Calculated properties

DFT (r2SCAN) predicts that Ni2PdPt2 in R-3m has a density of 14.82 g/cm³, a cohesive energy of 5.02 eV/atom and a states at Fermi level of 0.422 per eV per atom.

DFT (r2SCAN) predicts that monoclinic Th5BaN6 in No. 12 has a shear modulus of 77 GPa and a Young's modulus of 198 GPa.

DFT (r2SCAN) gives orthorhombic V18Si18As17Te (001) in No. 35 a surface energy of 0.73 J/m2.

r2SCAN+rVV10 predicts that monoclinic IrPt5CsTe2S10 in No. 10 has a net magnetic moment of 0.00 μB/atom.

r2SCAN+rVV10 gives triclinic GaS2 in No. 2 a volume of 22.2 Å³/atom.

DFT (r2SCAN) predicts that hexagonal Rh3Y (0001) in No. 194 has a surface energy of 1.97 J/m2.

DFT (r2SCAN) gives the (2-1-13) surface of Mo3Te4 in R-3 a work function of 5.20 eV.

the study of adsorption in HSE06 (starting from r2SCAN's structures) gives orthorhombic ReMoW6Si16 (001) in No. 51 an adsorption energy of H by HSE06 of -0.82 eV, an adsorption energy of Cl by HSE06 of -0.99 eV and an adsorption energy of H less that of Cl by HSE06 of 0.17 eV.

hybrid DFT (HSE06) gives tetragonal TiBaO3 in No. 99 a calculated band gap of 3.31 eV. In the lab, it shows a band gap of 3.2 eV (tetragonal, approximate).

hybrid DFT (HSE06) gives a neutral O vacancy in AgScSi2O6 in C2/c (O-rich) a formation energy of 5.17 eV.

hybrid DFT (HSE06) predicts that orthorhombic CdK2O2 in No. 60 has a calculated least direct gap of 2.78 eV.

r2SCAN+rVV10 gives cubic CuLi2F4 in No. 227 (remark: the magnetic order is undecided) a net magnetic moment of 0.00 μB/atom.

DFT (r2SCAN) gives orthorhombic AlPt2Ge in No. 26 a formation energy of -0.77 eV/atom.

DFT (r2SCAN) predicts that monoclinic CrDy2O6 in No. 15 has a bulk modulus of 132 GPa.

DFT (r2SCAN) gives monoclinic MoGa15N16 in No. 8 a formation energy of -0.54 eV/atom.

evGW0 from r2SCAN gives trigonal SnTlSbO6 in No. 149 a least direct gap by evGW0 of 2.33 eV.

DFT (r2SCAN) predicts that tetragonal Cd7Mg8AgTe16 (201) in No. 81 has a surface energy of 0.40 J/m2.

the study of doping limits (r2SCAN, against HSE06's band edges) gives orthorhombic In3DyO6 in No. 54 a p-type doping limit above the valence-band top of 1.01 eV.

r2SCAN+rVV10 predicts that Li3TlF6 in P21/c has a shear modulus of 23 GPa and a Young's modulus of 61 GPa.

DFT (r2SCAN) predicts that orthorhombic SnPd2Ra (001) in No. 59 has a work function of 1.75 eV.

r2SCAN+rVV10 predicts that tetragonal Zn2Ba2As2O (102) in No. 115 (remark: may be polar) has a surface energy of 0.66 J/m2.

learned potential, on a structure that it relaxed and DFT didn't gives tetragonal ZnNiSi (101) in No. 129 an adsorption energy of H by a learned potential, on a structure that it relaxed and DFT didn't of 0.14 eV, an adsorption energy of CO by a learned potential, on a structure that it relaxed and DFT didn't of -1.11 eV and an adsorption energy of H less that of CO by a learned potential, on a structure that it relaxed and DFT didn't of 1.25 eV.

DFT (r2SCAN) gives orthorhombic MgCaGe (101) in No. 62 (remark: on (101), N next to Ca, H to Ca and Ge) a barrier to splitting adsorbed NH3 in r2SCAN of 0.73 eV and a transition-state energy for splitting NH3 in r2SCAN of -0.17 eV.

r2SCANh predicts that triclinic Ti7LaBaRb31O32 in No. 1 has a formation energy of -2.21 eV/atom.